formula, symmetry, system, functional, remark, result
orthorhombic Co2Ru4Ge2Si, Amm2, -, PET-OMat-S (machine-learned potential), doubtful: the cell and its end members may not have kept one structure, ΔE_mix vs. P-62m Ru6Ge2Si and P-62m Co6Ge2Si 16.92 meV per atom
tetragonal intermetallic Pu2Pt2In, P4/mbm, -, MS-PBEl, not the ground state, DOS within ~0.4 eV of EF 2.628 states/eV per atom; spin polarization P close to the Fermi level 78.97 %; maximum spin magnetic moment on a single atom 5.054 Bohr magnetons
orthorhombic strontium magnesium germanide SrMgGe(0 0 1) surface, Pnma, 12.7-Å-thick slab, r2SCAN, -, surface energy per unit area 0.8 J m-2
trigonal scandium gallium aluminum nitride ScGa4AlN6, P3m1, "neutral nitrogen vacancy (site 4 of 6), 36-atom supercell, elemental reference states", PET-OMat-S (machine-learned potential), -, ΔEf 3.1 eV